First-principles data

## tetragonal Cu2 Mo1 Rh1 (P4/mmm, #123)
GGA-PBEsol results
resistivity times mean free path, ρλ (in the basal plane): 5.654 10⁻¹⁶ Ω m²
resistivity times mean free path, ρλ (along c): 9.035 10⁻¹⁶ Ω m²